When a neutral indium-on-rhodium antisite in Zr2Rh2In (space group P4/mbm) (30-atom cell) is calculated with HSE12, the D(E) averaged from about 0.4 eV below to about 0.4 eV above E_F is 0.422 states/eV per atom.
When Ga12Al9GeP20 (space group P3) is calculated with DFT-r2SCAN, the length of lattice vector a is 10.25 Å and the c is 9.477 Å.
We ran DFT-r2SCAN on Rb2CuBr3 (space group Pnma) and found that its length of lattice vector a is 13.17 Å, its lattice parameter b is 4.401 Å and its c is 13.65 Å.
In the lab, LiH3Se2O6 (Pc) shows an optical gap of 4.9 eV (single crystal, 298 K, approximate value, optical absorption edge). We ran DFT (LDA) on LiH3Se2O6 (space group P1) and found that its calculated widest band gap in the vicinity of the Fermi level is 4.436 eV and its calculated energy separation between the highest filled and lowest empty states is 4.436 eV.
When a neutral beryllium vacancy in Cs4BeP2 (space group R-3m) (28-atom cell, from the pure elements) is calculated with DFT-r2SCAN, the defect formation enthalpy ΔH_f is 1.6 eV.
We ran DFT (LDA) on Be substituting for Sn in RuSn2 (space group I4/mcm) (1 in 16) (remark: doubtful: it includes the strain energy of another functional's geometry) and found that its substitutional energy is 1.5 eV.
We ran TM on the (100) surface of NbNiSi2 (space group P4/nmm) (7.1 Å film) and found that its magnetic moment is 0.0 μ_B/atom.
We ran r2SCAN+D3(BJ) on a neutral O interstitial in Ba3Sr2Ca (space group Cmmm) (24-atom cell) and found that its D(E) averaged from about 0.4 eV below to about 0.4 eV above E_F is 1.354 states/eV per atom.
We ran DFT-r2SCAN on Cu substituting for Pt in Cs2PtCl4 (space group P4/mmm) (1 in 4) and found that its substitutional energy is -0.2 eV.
We ran N12 on Nb2RhAu2 (space group Immm) and found that its D(E) averaged from about 0.4 eV below to about 0.4 eV above E_F is 0.756 states/eV per atom.
We ran HSE12s on platinum-site rhodium in Cu3Au-type TiPt3 (1 in 24) and found that its D(E) averaged from about 0.4 eV below to about 0.4 eV above E_F is 0.263 states/eV per atom.
We ran WC on the (100) surface of MgPdGa (space group I4mm) (8.1 Å film) and found that its E_vac − E_F is 3.6 eV.
When Nb substituting for U (10-fold site) in U3Al2Si3 (space group I4cm) (1 in 12) is calculated with AM05 (remark: doubtful: it includes the strain energy of another functional's geometry), the substitutional energy is -1.2 eV.
When a sheet of Co3NiO8 (space group R-3m) (2 layers) is calculated with rVV10, the E_vac − E_F is 7.9 eV.
We ran HSE12 on RuRh2Pd (space group R-3m) and found that its calculated energy gap is 0.0 eV.
When the (11-20) ordered Si0.5Sn0.5 surface (space group P6_3mc) (6.3 Å film, hydrogen-capped) is calculated with DFT-HSE06, the calculated energy gap is 2.6 eV.
We ran DFT-r2SCAN on tin-site silicon (next to 4 Ge) in ordered Sn0.5Ge0.5 (space group R-3m) (1 in 16) and found that its D(E) averaged from about 0.4 eV below to about 0.4 eV above E_F is 0.108 states/eV per atom.
We ran DFT-HSE06 on silver-site platinum in Ca2AgSi3 (space group Fmmm) (1 in 4) and found that its substitutional energy is -2.2 eV.
When silicon-site lithium in CsCl-type RuSi (1 in 16) is calculated with DFT-r2SCAN (remark: doubtful), the substitutional energy is -0.6 eV.
We ran DFT-PBEsol on the (010) surface of Au4Cu2Zn3 (space group C2/m) (3.8 Å film) and found that its E_vac − E_F is 4.6 eV.
When ordered In0.5Ga0.5Se0.125S0.125Te0.75 (space group Pm) is calculated with vdW-DF-C09 (remark: doubtful: it includes the strain energy of another functional's geometry), the mixing energy relative to In2Ga2SeTe3 and In2Ga2STe3 in the R3m structure is 0.628 meV per atom.
When the (110) surface of Ba2Ti3Se8 (space group C2/m) (6.6 Å film) is calculated with DFT-r2SCAN, the mean nearest-neighbour distance is 2.562 Å, the slab thickness between the outermost nuclei is 4.483 Å and the shortest interatomic contact is 2.338 Å.
We ran DFT-HSE06 on Zr6C5O (space group C2/m) and found that its calculated energy gap is 0.0 eV.
We ran LC-ωPBE on Mg8N4H3F (space group R-3m) and found that its calculated energy gap is 6.8 eV.